DFT results

compound, symmetry, case, theory, atomic volume [Å3/atom]
CoCr₃, Pm3̄n, uniaxial strain ∥ [001]: +0.8%, DFT-PBEsol, 10.9